DFT (PBE) predicts that YScGaN3 (Imm2) has a formation energy of -1.16 eV per atom.
PET-OMAD-S+D3(BJ) (machine-learned potential) predicts that HfZrCl8 (P2) has a formation energy of -1.92 eV per atom.
DFT-LDA gives a two-dimensional crystal of hafnium tin selenide HfSnSe4 (remark: doubtful: it includes the strain energy of another functional's geometry) a formation energy of -0.72 eV per atom.
revPBE gives the Ag-Cu-Al compound Ag2CuAl2 (I4/mmm, tetragonal) (remark: doubtful: it includes the strain energy of another functional's geometry) a formation energy of -0.06 eV per atom.
MACE-MPA-0 (machine-learned potential) gives Ba2SnTiO6 (P4/mmm) (started as P4/mmm) a formation energy of -2.77 eV per atom.
PBE+D3 predicts that In6AsSb5 (Cm, monoclinic) has a formation energy of -0.15 eV per atom.
Experiment gives HfO2 (phase not stated) a formation enthalpy of -1114 kJ/mol (298 K). DFT (r2SCAN) gives the hafnium oxide HfO2 (P42/nmc, tetragonal) a formation energy of -3.75 eV per atom.
PET-OMAD-S (machine-learned potential) gives TaSi5Ge6 (C2, monoclinic) a formation energy of 0.27 eV per atom.
DFT (PBEsol) gives CuNiSeTe (R3m) a formation energy of -0.11 eV per atom.
DFT (PBEsol) predicts that La3ScAl2O9 (Cmmm) has a formation energy of -3.44 eV per atom.
PW91 predicts that ZrNb5N6 (R32) (remark: doubtful: it includes the strain energy of another functional's geometry) has a formation energy of -1.46 eV per atom.
DFT-LDA predicts that the tin zinc telluride SnZnTe2 (P4mm, tetragonal) (remark: doubtful: it includes the strain energy of another functional's geometry) has a formation energy of 0.04 eV per atom.
DFT (PBE) predicts that the yttrium titanium silicide YTi2Si2 (P-3m1, trigonal) (remark: doubtful: it includes the strain energy of another functional's geometry) has a formation energy of -0.42 eV per atom.
PET-OMat-S+D3(BJ) (machine-learned potential) gives InGa2AlSe4 (P3m1) a formation energy of -0.55 eV per atom.
DFT (PBE) predicts that Ge3Si3N8 (R3, rhombohedral) (remark: doubtful) has a formation energy of -0.47 eV per atom.
SCAN predicts that the Pd-Pt compound PdPt3 (P4/mmm, tetragonal) (remark: doubtful: it includes the strain energy of another functional's geometry) has a formation energy of -0.03 eV per atom.
revPBE+D3(BJ) gives In4Al2As3Sb3 (P3m1, trigonal) (remark: doubtful: it includes the strain energy of another functional's geometry) a formation energy of -0.08 eV per atom.
DFT (r2SCAN) gives the ruthenium nickel germanide RuNiGe4 (R-3m, rhombohedral) a formation energy of -0.08 eV per atom.
DFT-LDA gives the strontium zirconium hafnium oxide Sr3ZrHf2O9 (P4/mmm, tetragonal) a formation energy of -3.73 eV per atom.
DFT (r2SCAN) gives B5P3Sb2 (R3m) a formation energy of 0.00 eV per atom.
DFT-LDA gives the scandium indium nitride Sc7InN8 (Cmmm, orthorhombic) a formation energy of -2.02 eV per atom.
DFT (PBEsol) gives ZnSnGe2O7 (C2) a formation energy of -1.63 eV per atom.
SevenNet-0 (machine-learned potential) predicts that the Co-Pd compound Co3Pd (P-6m2, hexagonal) has a formation energy of 0.06 eV per atom.
DFT (PBEsol) predicts that Hf2Zr5CN6 (Cm, monoclinic) has a formation energy of -1.85 eV per atom.
DFT-LDA gives MgZnSe2 (P3m1) a formation energy of -0.93 eV per atom.
DFT (PBEsol) predicts that the Mn-Co-Ni compound MnCoNi (I4mm, tetragonal) (remark: not the ground state) has a formation energy of 0.12 eV per atom.
AM05 gives the yttrium scandium nitride YScN2 (C2/m, monoclinic) (remark: doubtful: it includes the strain energy of another functional's geometry) a formation energy of -1.79 eV per atom.
DFT (PBEsol) predicts that Al2CaS4 (Fd-3m) (remark: doubtful: it includes the strain energy of another functional's geometry) has a formation energy of -1.36 eV per atom.
PBE+D3(BJ) predicts that InGaSeTe (R3m, rhombohedral) has a formation energy of -0.33 eV per atom.
PET-OMat-S (machine-learned potential) predicts that In4Al2P3Sb3 (P3m1, trigonal) has a formation energy of -0.17 eV per atom.
TPSS predicts that HfTaV2Si4 (Pmmm) (remark: doubtful: it includes the strain energy of another functional's geometry) has a formation energy of -0.33 eV per atom.
DFT (PBEsol) predicts that the bismuth antimonide BiSb (Fm-3m, cubic) has a formation energy of 0.03 eV per atom.